DFT results

Compound, Functional, Remark, Result
Zn(0001) on MgWO4(−111) (wolframite structure), r2SCAN+rVV10, -, vertical distance across the interface 2.36 angstrom
GaN covered by Mg0.6Y0.4O1.03N0.11, dielectric-dependent PBE0, a learned potential made the glass, theoretical insulator band gap 4.271 eV